Computed values

Ba2SrLa3N3O3 [Cm, #8] / vdW-DF2 / formation energy referenced to the R3m phases of BaLaNO and SrLaNO: 5.805 meV atom⁻¹